According to r²SCAN, Sb2 Sn1 Zn1 in I-42d (+1.2% biaxial strain parallel to (001)) has a strain energy per atom of 2.056 meV atom⁻¹ and a ⟨σ∥⟩ (tension positive) of 0.851 GPa.